We ran HISS on W_Hf in hafnium zirconate (Pc) (μ_tot(q = -3) = 1 μB, μ_tot(q = -4) = 0 μB) (remark: this method missed its lab check) and found that its charge-state transition level (3−/4−) referenced to the VBM is 6.22 eV and its charge-state transition level (3−/4−) under the CBM is 0.28 eV.